DFT results

HfTe$_4$Cl$_6$ (space group P-1)
functional: BSE on r²SCAN
chlorine K-edge XANES linear dichroic signal: 0.22 Mb
BSE depth of the lowest-energy Cl K-edge XAS peak below the CBM: -1.1 eV

ordered Mg$_{0.8}$Zn$_{0.2}$Se (space group I-4), temperature: 600, bands: hse06, carriers: electrons, doping: 19
functional: strained cells' stresses (r²SCAN+rVV10)
longitudinal (P-wave) modulus fed into AMSET: 79 GPa

AgHg$_2$AlTe$_4$ (space group I-42m), gap: HSE06, wavelength: 248, period: 100, width: 30, height: 150
functional: an index that was given by hand
remark: with an index that was given by hand
wire grid polarizer contrast ratio at 248 nm: 32.3 dB
wire-grid transmission for the passed polarisation at 248 nm: 44 %
refractive index n of the film at 248 nm: 2.25
Im(ñ) of the film at 248 nm: 2.02

AgZn$_2$AlTe$_4$ (space group I-42m)
functional: r²SCAN+rVV10
r2SCAN-BTE κ$_l$ ∥ a at room temperature: 4.67 W/m·K
r2SCAN lattice thermal conductivity κ$_L$ in the b direction at room temperature from the phonon Boltzmann equation: 4.67 W/m·K
r2SCAN BTE lattice thermal conductivity along c at room temperature: 4.08 W/m·K
Λ$_{50}$ at room temperature (phonon BTE, r2SCAN): 139.6 nm
average LTC at room temperature excluding isotope scattering, from r2SCAN Boltzmann transport calculations: 4.53 W/m·K
four-phonon scattering fraction for heat-carrying modes at room temperature from the Boltzmann transport equation with r2SCAN: 22.0 %

Y$_4$In$_3$ (space group R-3)
functional: r²SCAN
volumetric mass density: 6.04 g/cm3
energy above the lowest-energy combination of other phases: 55 meV atom⁻¹
atomisation energy per atom: 3.93 eV/atom
DOS at the Fermi level: 0.74 per eV per atom

elpasolite Rb$_2$NaCuF$_6$
functional: r²SCAN+U
volumetric mass density: 4.23 g/cm3
energy above the lowest-energy combination of other phases: -56 meV atom⁻¹

HfTi$_2$O$_6$ (space group P4$_2$/mnm)
functional: HSE06, on the structure from r²SCAN
high-frequency dielectric constant (HSE06): 5.32

Ca3MgSe4 (space group Cmmm), carriers: holes, per-atom: 0.02
functional: r²SCAN
SC transition temperature (r2SCAN, hole-doped, 0.02 h⁺/atom): 0.0 K
r2SCAN superconducting transition temperature from anisotropic theory with 0.02 holes per atom: 0.0 K
λ (r2SCAN, 0.02 holes/atom): 0.12
logarithmic average frequency of the Eliashberg function α²F(ω) from r2SCAN with 0.02 doped holes per atom: 13.7 meV